Simulation summary

When Cs2NaCuCl6 [Fm-3m] is calculated with HSE06, the calculated smallest direct gap is 1.53 eV.
We ran r²SCAN on intermetallic Mg$_{2}$NbRh$_{4}$In [P4/mmm] and found that its optical absorption per unit volume of a small spherical particle in water between 400 and 700 nm is 11 μm²/μm³ and its optical absorption per unit volume of a small spherical particle in water between 700 and 1350 nm is 4.6 μm²/μm³.
We ran r²SCAN on intermetallic Ca$_{5}$Ga$_{4}$ [C2/m] and found that its enthalpy of formation is -0.47 eV per atom.
When ZrGeSeS$_{3}$ [Cmc2$_{1}$] is calculated with r2SCAN+rVV10, the 44 component of the elastic stiffness tensor in Voigt notation is 10.9 GPa, the 55 component of the elastic stiffness tensor in Voigt notation is 29.7 GPa and the 66 component of the elastic stiffness tensor in Voigt notation is 17.2 GPa.